Calculated properties

Compound & System & Method & Remark & Result \\
\hline
free-standing (1̄11) slab of monoclinic (P21/c) HfO₂ with 6 cation layers & bare & r2SCAN on r2SCAN+rVV10 geometries & not checked against measurements & E_surf (mean of both faces) 1.3 J/m²; E − E(bulk monoclinic P21/c) 286.0 meV per cation; unsigned vacuum potential jump ΔV_vac between opposite faces 0.00 eV \\
free-standing (1̄01) slab of monoclinic (P21/c) Hf₀.₅Zr₀.₅O₂ with 8 cation layers & Hf and Zr in alternate planes, with 3 × (O added as a peroxide) on each face per 35 Å² cell & LDA on r2SCAN+rVV10 geometries & not checked against measurements & E_surf (mean of both faces, relative to the crystal and free O2 at 0 K) 1.8 J/m²; E_form from bulk monoclinic P21/c and free molecular O₂ at 0 K 481.1 meV per cation; surface peroxide formation energy E_f per extra O atom (bare slab reference, O₂ reservoir, negative if favorable) 0.133 eV; unsigned vacuum potential jump ΔV_vac between opposite faces 0.00 eV \\
substrate-free ZrO₂ film 6 cation layers thick, cut parallel to the (100) plane of the antipolar Pbca crystal & indexed on a 10.1 × 5.3 × 5.1 Å cell, with 2 NH3 taken up on each face per 27 Å² cell & r2SCAN on r2SCAN+rVV10 geometries & not checked against measurements & E_surf (mean of both faces, relative to the crystal and free NH3 at 0 K) 0.5 J/m²; E_form from bulk monoclinic P21/c and free molecular NH₃ at 0 K 174.8 meV per cation; polymorph energy of the bulk from which the slab was cut, measured from the monoclinic (P21/c) bulk 39.8 meV per cation; binding energy per adsorbed NH₃ relative to the pristine film (negative for favorable binding) -1.164 eV \\
a free-standing (-201) film of 6 cation layers cut from β (C2/m) Ga2O3 & indexed on a 12.2 × 3.0 × 5.8 Å cell, 2×1 cell, with 2 H2O taken up on each face per 45 Å² cell & r2SCAN+rVV10 & this method missed its lab check & E_surf (mean of both faces, relative to the crystal and free H2O at 0 K) 0.1 J/m²; binding energy per adsorbed H₂O relative to the pristine film (negative for favorable binding) -1.628 eV \\